- Sr4MgFe3O12 (space group Im-3m): r²SCAN+U N(EF) 0.27 per eV per atom
- Ag2CuInF6 (space group P2_1/c): r²SCAN N(EF) 0.27 per eV per atom
- Mo4Ir5Zn (space group P4/mmm): r²SCAN N(EF) 0.47 per eV per atom
- Sr8Mn3N8 (space group C2/m): r²SCAN N(EF) 0.24 per eV per atom
- ScRuRhGe (space group F-43m): r²SCAN N(EF) 0.10 per eV per atom
- YCo2BP (space group I4mm): r²SCAN N(EF) 0.39 per eV per atom
- YPt2Al3 (space group C2/m): r²SCAN N(EF) 0.42 per eV per atom
- ScZrZnAl (space group P4mm): r²SCAN N(EF) 0.30 per eV per atom